Calculations on the F-H pair (F_O–H_i) in θ-alumina (lowest formation energy configuration for each q) with hybrid DFT (HSE06) (remark: it may have changed its form; a charge isn't stable at this strain; not checked against measurements) yield an ε(0/-2) − E_VBM at +2% biaxial (001) strain of 6.398 eV.
With hybrid DFT (HSE06), we obtain for the Ag interstitial in alpha-quartz silica (lowest formation energy configuration for each q) (remark: a doubtful state; it may have changed its form; not checked against measurements) an ε(+1/-1) − E_VBM at +2% biaxial (001) strain of 5.379 eV.
With hybrid DFT (HSE06), we obtain for N on O's site next to a vacancy of O in HfZrO4 (Pc) (an ordered alloy, in its lowest form at each charge) (remark: the supercell may bias an open shell's anisotropy; its two charges lie on unlike sites or axes; a charge isn't stable at this strain; not checked against measurements) an ε(0/-1) − E_VBM at +2% biaxial (001) strain of 3.956 eV.
Calculations on a Si antisite on the C site in 4H-silicon carbide (lowest formation energy configuration for each q) with hybrid DFT (HSE06) (remark: it may have changed its form; not checked against measurements) yield an ε(+1/0) − E_VBM at +2% biaxial (001) strain of 0.267 eV.
With hybrid DFT (HSE06), we obtain for the C-C pair (C_O–C_O) in beta-gallium oxide (lowest formation energy configuration for each q) (remark: the supercell may bias an open shell's anisotropy; a charge isn't stable at this strain; not checked against measurements) an ε(+2/+1) − E_VBM at +2% biaxial (001) strain of 2.759 eV.